Simulation summary

* tetragonal SrPd2PAs [P4mm]: PBEsol calculated band gap Eg 0.00 eV
* rhombohedral Mg2CdZn2O5 [R3m], +3% uniaxial strain along [0001]: HSE06 calculated band gap Eg 1.98 eV
* tetragonal KLaTi2O6 [P4/mmm], +2.4% biaxial strain in the (001) plane, other dimensions held: HSE06 calculated band gap Eg 3.15 eV
* tetragonal hafnium germanate [P-42_1m], +2.4% biaxial strain in the (001) plane: PBEsol calculated band gap Eg 2.27 eV
* orthorhombic BaSrZn2O2S2 [Amm2]: LDA calculated band gap Eg 2.22 eV
* tetragonal CaLaAlO4 [I4mm], on the lattice of SrLaAlO4: HSE06@PBE calculated band gap Eg 5.03 eV
* tetragonal Cd3Sn2MgO6 [P4mm], at 3 GPa: r²SCAN calculated band gap Eg 0.42 eV
* SnBiSbSe4, 2D sheet: HSE06@PBE calculated band gap Eg 0.79 eV
* rhombohedral NaLiNb2O6 [R3], +1.5% biaxial strain in the (11-20) plane: HSE06@PBE calculated band gap Eg 5.96 eV
* hexagonal In2GaAlS6 [P-6m2], at 3 GPa: HSE06@PBE calculated band gap Eg 1.49 eV
* PbGe2SiS5 [Cm], on the lattice of PbGe2SiSe5: GLLB-SC calculated band gap Eg 2.09 eV
* ZrSi5N8 [I-4]: PBE0@PBE calculated band gap Eg 5.34 eV
* trigonal WMoSe2Te2 [P3m1], at 4.5 GPa: PBE+D3(BJ) calculated band gap Eg 0.42 eV
* low quartz (silicon(IV) oxide), -1.2% uniaxial strain along [0001]: HSE06@PBE calculated band gap Eg 7.69 eV; vs experiment: unstrained SiO2 (quartz, P3121): band gap = 9.0 eV (approximate)
* half-Heusler ScNiBi [F-43m]: GW (G₀W₀@PBEsol) calculated band gap Eg 0.47 eV
* monoclinic GeSiN2O [Cm], +2% uniaxial strain along [010]: HSE06@PBE calculated band gap Eg 4.78 eV